Calculated properties

GW (G₀W₀@HSE06) run on trigonal MgCdS2 (P3m1, #156) finished: calculated E_gap = 3.7 eV
HSE06 hybrid DFT run on rhombohedral CoCu3Al3 (R3m, #160) (remark: doubtful) finished: enthalpy of formation = -0.1 eV/atom